(Ca, Ta) co-doped monoclinic HfO2 (P21/c) with 6.25% Ca and 12.5% Ta on the cation sites (cell and ions relaxed to zero stress, single Hf26Ta4Ca2O64 SQS cell) was studied in r²SCAN+rVV10, where its mean Bader charge of Ta equals 3.02 e, its mean Bader charge of Hf equals 2.72 e, its mean Bader charge of Ca equals 1.58 e and its mean Bader charge of O equals -1.34 e.